Compound	System	Theory	Remark	Ground-state IAO charge of O [e]
HfO2/nitrided SiO2 on Si(001)	O atom (bonded to 2 Si at 1.61 to 1.62 Å with an angle of 141°; 1.7 Å into the amorphous SiO2 from the Si/SiO2 interface at the channel's lower face) in a stack	HSE06	one small model of the interface	-0.93